formula, space group, system, theory, result
GePb3C3Sn, "Amm2, orthorhombic", -, SCAN, electronic DOS in a window of about ±0.2 eV centered on the Fermi energy 0.161 states/eV per atom
A15 Nb3Si, Pm-3n, +0.5% uniaxial strain along [110], LDA, "electronic DOS in a window of about ±0.2 eV centered on the Fermi energy 1.292 states/eV per atom; strain energy per atom 0.292 meV/atom; σ (uniaxial, tension positive) 1.035 GPa"
blue gold (AuIn2), -, "uniaxial ε_[110] = +1.5%, ε⊥ = 0", revTPSS, "electronic DOS in a window of about ±0.2 eV centered on the Fermi energy 0.344 states/eV per atom; average vF 11.82 10⁵ m/s; strain energy per atom 0.755 meV/atom; σ (uniaxial, tension positive) 1.207 GPa"
PtAg3, "Pm-3m, cubic", +2% uniaxial deformation along [111], AM05, "electronic DOS in a window of about ±0.2 eV centered on the Fermi energy 0.317 states/eV per atom; average vF 8.703 10⁵ m/s; strain energy per atom 2.870 meV/atom; σ (uniaxial, tension positive) 3.162 GPa"